Simulation summary

crystal, space group, case, method, remark, result
single Cu adatom on one pseudomorphic layer of Mo grown on Ru(0001), -, -, DFT (PBEsol), not checked against measurements; the added element's arrangement is assumed, lowest hopping diffusion barrier 0.090 eV
"bare TiN(100) vs. a-Al2O3, σ(OH) = 7.2 nm⁻²", -, "initial uptake of bis(ethylbenzene)molybdenum after the inhibitor pyridine (100 Pa; a layer with a one-molecule gap in each cell wherever it stays), precursor pressure of 10 Pa", transition-state theory on optB88-vdW//r2SCAN+rVV10 (no better than guessing on published processes), "r2SCAN+rVV10 missed its lab check on sticking probabilities; first steps on ideal surfaces, not a film's selectivity; one patch of a glass that a learned potential made; the limits are for a further step that takes 1 s or no time; the slab has a lower form; this approach missed its lab check on selectivity; uptake on Al2O3 may be too low; uptake on TiN(100) is rough", "log₁₀ of uptake rate on TiN(100) over Al2O3 (lower limit, 150 °C) -20.3; log₁₀ of uptake rate on TiN(100) over Al2O3 (lower limit, 250 °C) -10.9; log₁₀ of uptake rate on TiN(100) over Al2O3 (lower limit, 350 °C) -9.0; upper end of the estimated range of log10 of the TiN(100)-to-Al2O3 uptake rate ratio at 150 °C -13.2; upper end of the estimated range of log10 of the TiN(100)-to-Al2O3 uptake rate ratio at 250 °C -8.1; upper end of the estimated range of log10 of the TiN(100)-to-Al2O3 uptake rate ratio at 350 °C -4.5"
In–O bond cleavage in In(OH)2(H2O)-OIn(OH)2(H2O) (a cluster model of In2O3) by NH3 in aqueous solution, -, "3 additional explicit waters, etchant concentration 1 mol/L, via initial coordination of the entering group to the metal", LC-ωPBE-D3(BJ)/SMD//B3LYP-D4, "this method missed its lab check; the change with temperature is unreliable; the metal has fewer neighbors than in many solids, so may react far more easily than its film; the metal may hold too few waters; ωB97M-V's barriers on metals are below measured ones; forms with a further bridge, which can be much lower, were left out", log10 of the reaction rate per bond in 1/s from the Eyring equation at 80 °C with 1 M etchant 6.6
cubic diamond (carbon), -, "silicon interstitial (Si(i)), ground-state configuration along the migration path", r2SCAN meta-GGA, this method missed its lab check, relaxation volume in charge state 0 19.6 Å³
3R-molybdenum disulfide, R3m, "tin incorporated on the sulfur sublattice (SnS), Wyckoff 3a site, 3-fold coordinated by Mo, mean neighbour distance 2.40 Å", r2SCAN+rVV10, -, "net atomic charge of Sn from Bader analysis, defect charge state -1 0.47 e; net atomic charge of Sn from Bader analysis, defect charge state -2 0.39 e"
gas-phase reaction InH2(SiH3) → InH + SiH4, -, -, r2SCAN-D4//PBE0-D3(BJ), not checked against measurements, ΔH_298K for the reaction 34.6 kJ mol⁻¹
SiGe (F-43m) with Ga on 3.12% of the Ge sites (7.3×10²⁰ cm⁻³), -, "ordered alloy, periodic array of neutral dopants, at the undoped r2SCAN lattice, no spin-orbit coupling", TASK on r2SCAN geometries, the same calculation in HSE06 missed its lab check, m*_opt (holes) 0.294 m₀; bare free-carrier plasmon energy 1.85 eV
interstitial F in amorphous In-Ga-Zn oxide (In:Ga:Zn = 2:1:3), -, "at a site where it rests at charge -1 as a fluoride ion, with F bonded to Zn at 1.99 Å, Zn at 2.00 Å, Zn at 2.34 Å, Zn at 2.36 Å, Fermi level at the conduction band minimum, against ½F2", HISS, a learned potential made the glass; not checked against measurements; one site in one model; includes a lasting rearrangement of the glass, defect formation energy E^f[X^q] for q = -1 -3.39 eV
a shorted capacitor of polar (Pca21) Hf0.5Zr0.5O2 (111) between Rh(111) electrodes, -, "8 cation planes thick, ordered alloy, fcc Rh strained to fit the film, abrupt single-domain model, polarization counted from cubic fluorite, at the interface that the polarization points away from", r2SCAN+rVV10, not checked against measurements, surface density of contacts between the film's O and the electrode's Rh 11.0 per nm²; shortest O(film)–Rh(electrode) distance 1.97 Å; mean separation of film O and electrode Rh atoms in contact across the interface 2.19 Å; surface density of contacts between the film's Zr and the electrode's Rh 17.7 per nm²; shortest Zr(film)–Rh(electrode) distance 2.93 Å; mean separation of film Zr and electrode Rh atoms in contact across the interface 3.45 Å
"hydrogen interstitial defect in a-Ga-Zn-O, Ga/Zn = 1/2", -, "sample #2 (156 atoms), Fermi level at the CBM, relative to ½H2", HSE06 hybrid DFT, a learned potential made the glass; not checked against measurements; includes a lasting rearrangement of the glass, formation energy of a hydroxyl with two nearby trapped electrons at the most stable site in charge state -1 0.24 eV
fluorinated (-111)-oriented slab of monoclinic HfO2 with 18.3 × 10¹⁴ fluorine atoms per cm², -, "reaction Hf(OCH3)* + 3 F* → Hf vacancy + HfF3(OCH3)(g) at a top Hf atom (originally bonded to already come out onto the surface, 6.3 Å from its site, and has 6 F), with surface reconstruction, 1.31 nm² surface cell", HSE06-D3(BJ)//r2SCAN+rVV10, "not checked against measurements; includes a rearrangement of the surface; the surface has many rebuilt forms, and lower ones may exist; the surface is metastable, as it has a lower form", energy change on desorption of the etch product 2.89 eV
4H-SiC, P63mc, "N on C's site next to O on C's site, 4H polytype, charge +1, on the C site with 4 Si at 1.89 Å, atom: N with 3 Si at 1.81 to 1.82 Å, part of the defect", r2SCAN meta-GGA, -, ground-state Bader charge of N -2.25 e
gaseous SiH2(NMe2), -, name: (dimethylamido)dihydridosilicon, ωB97M-V//ωB97X-D3(BJ), -, cation relaxation energy (E_relaxed − E_neutral geometry) -0.87 eV; energy change on structural relaxation of the anion after vertical electron attachment -0.69 eV
α-cristobalite SiO2(101) with 4.9 single silanols per nm², -, "reaction O-H* + Si(nPr)(OMe)3 → O-Si(OMe)3* + C3H8 (first ligand exchange), 1.63 nm² cell", r2SCAN+rVV10, -, Si-O internuclear distance across the new bond in the optimized product structure 1.62 Å
a-In–Ga–Zn–O with cation ratio In:Ga:Zn = 1:1:4, -, "Ga atom (bonded to 4 O; 3.38 Å from the defect) at an O vacancy (charge 0; the missing O was bonded to 1 Ga and 2 Zn; nearest metals Ga at 1.5 Å, Zn at 1.7 Å, Zn at 1.7 Å, Zn at 3.4 Å and Zn at 3.4 Å)", r2SCAN meta-GGA, "such values missed their lab check; a learned potential made the glass; the sign means little, as η is near 1", ⁷¹Ga quadrupole coupling constant (C_Q) -8.3 MHz; asymmetry parameter η of the electric field gradient tensor 0.94
amorphous In-Ga-Zn oxide (In:Ga:Zn = 1:3:6), -, "In atom (bonded to 5 O; 3.29 Å from the defect) at interstitial H (charge -1; as H on metal; nearest metals Ga at 1.6 Å, Ga at 2.3 Å, Zn at 2.6 Å, Zn at 3.1 Å and Zn at 3.3 Å)", r2SCAN meta-GGA, "such values missed their lab check, which had only other elements; a learned potential made the glass; usually not the lowest form at this charge", ¹¹⁵In NMR quadrupolar coupling parameter C_Q 183 MHz; asymmetry parameter η of the electric field gradient tensor 0.68